Calculated properties

Task: estimate the MACE-MPA-0 (machine-learned potential) result for monoclinic Mg4InGaBi2N8 in #6.
Answer: B0 107 GPa

Q: What does HSE06 give for triclinic Ca4SnN4 in #2 (same cell size and shape as Ca4TiN4)?
A: The computed band-gap energy is 2.23 eV.

Q: What does r²SCAN give for trigonal Ba2CaMg6Sb6 in #162?
A: The average κL at 300 K is 3.452 W/(m·K), the κL perpendicular to c at 300 K is 3.555 W/(m·K), the κL along the c axis at 300 K is 3.248 W/(m·K) and the average κL at 300 K (isotopically pure) is 3.489 W/(m·K).

Task: estimate the LDA result for monoclinic InGaAlVAs4 in #6.
Answer: largest on-site spin moment 2.232 Bohr magnetons

Q: What does HSE06 give for rhombohedral Ti2Nb3 in #166?
A: The density of electronic states g(E) within roughly 0.2 eV on either side of the Fermi level is 1.112 states/eV per atom.

Task: estimate the EAM (force field) result for trigonal PtAl5 in #164 (remark: doubtful: it relaxed to a cell whose proportions differ from the given one's by over 8%).
Answer: c44 33.20 GPa, Poisson's ratio νH in the Hill approximation 0.328, longitudinal wave speed cL in a polycrystal 4.967 km/s, shear sound speed (polycrystalline) 2.511 km/s and θD^el 333.0 K

Q: What does LDA give for monoclinic Ta5Ag in #10?
A: The density of electronic states g(E) within roughly 0.4 eV on either side of the Fermi level is 1.005 states/eV per atom.

Task: estimate the r2SCAN+D3(BJ)-ATM+SOC result for rhombohedral AcGaF6 in #166 (at a pressure of 8 GPa).
Answer: cell volume per atom 12.0 A^3/atom

Q: What does r2SCAN+D4 give for rhombohedral GaAlO2 in #166 (uniaxial strain ε = -1.2% along [1-100])?
A: The density of electronic states g(E) within roughly 0.2 eV on either side of the Fermi level is 0.007 states/eV per atom.

Q: What does HSE06 give for orthorhombic InGaAsSb in #25 (-4.5% [100] uniaxial strain, lateral dimensions fixed)?
A: The computed band-gap energy is 0.23 eV.

Q: What does HSEsol give for L12 NbCo3 in #221?
A: The computed band-gap energy is 0.00 eV.

Q: What does PBE0 give for rhombohedral AgPbSeI in #160 (same cell size and shape as NaPbSeI)?
A: The computed minimum direct energy gap is 2.866 eV.